DFT results

Compound & Symmetry & System & Functional & Result \\
\hline
AsP$_3$ & Pm, monoclinic & temp. 600 K & r²SCAN+rVV10 & κ$_L$,a 3.5 W/(m·K); b-axis lattice thermal conductivity 8.2 W/(m·K); lattice thermal conductivity along the c axis 2.3 W/(m·K) \\
AsP5 & Cm & at 300 K & r²SCAN+rVV10 & κ$_L$,a 3.5 W/(m·K); b-axis lattice thermal conductivity 51 W/(m·K); lattice thermal conductivity along the c axis 6.2 W/(m·K) \\
BNa$_2$O$_3$Rb & Pmmn, orthorhombic & temp. 300 K & r2SCAN & κ$_{ph}$ 2.6 W/(m·K); κ$_{lat}$ without phonon-isotope scattering 2.6 W/(m·K); lattice thermal conductivity κ$_L$ for 100 nm grains 2.2 W/(m·K); lattice thermal diffusivity 1.1 mm²/s; ρc_v 2.29 MJ/(m³ K); heat-capacity-weighted anharmonic linewidth-to-frequency ratio in percent 3.6 \\
Ca$_5$N$_2$Se$_2$ & C2/m, monoclinic & temp. 300 K & r2SCAN & κ$_{ph}$ 2.1 W/(m·K); κ$_{lat}$ without phonon-isotope scattering 2.1 W/(m·K); lattice thermal conductivity κ$_L$ for 100 nm grains 1.5 W/(m·K); lattice thermal diffusivity 1.2 mm²/s; ρc_v 1.72 MJ/(m³ K); heat-capacity-weighted anharmonic linewidth-to-frequency ratio in percent 7.2 \\
strontium magnesium aluminum nitride (SrMg$_2$Al$_2$N$_4$) & Cm, monoclinic & temp. 600 K & r2SCAN & κ$_{ph}$ 6.3 W/(m·K); κ$_{lat}$ without phonon-isotope scattering 6.4 W/(m·K); lattice thermal conductivity κ$_L$ for 100 nm grains 4.9 W/(m·K); lattice thermal diffusivity 2.1 mm²/s; ρc_v 3.05 MJ/(m³ K); heat-capacity-weighted anharmonic linewidth-to-frequency ratio in percent 2.0 \\
lanthanum zinc manganese oxide (La$_2$ZnMnO$_6$) & P2$_1$/c, monoclinic & temp. 300 K & r²SCAN+U & κ$_{ph}$ 3.4 W/(m·K); κ$_{lat}$ without phonon-isotope scattering 3.5 W/(m·K); lattice thermal conductivity κ$_L$ for 100 nm grains 2.5 W/(m·K); lattice thermal diffusivity 1.2 mm²/s; ρc_v 2.82 MJ/(m³ K); heat-capacity-weighted anharmonic linewidth-to-frequency ratio in percent 2.8 \\
HfO$_8$Si$_2$Ti & I$\bar{4}$m2, tetragonal & temp. 300 K & r2SCAN & κ$_L$,a 10 W/(m·K); b-axis lattice thermal conductivity 10 W/(m·K); lattice thermal conductivity along the c axis 9.4 W/(m·K) \\
monoclinic gadolinium tungstate & - & temp. 300 K & r2SCAN & κ$_{ph}$ 1.9 W/(m·K); κ$_{lat}$ without phonon-isotope scattering 1.9 W/(m·K); lattice thermal conductivity κ$_L$ for 100 nm grains 1.6 W/(m·K); lattice thermal diffusivity 0.87 mm²/s; ρc_v 2.22 MJ/(m³ K); heat-capacity-weighted anharmonic linewidth-to-frequency ratio in percent 2.7 \\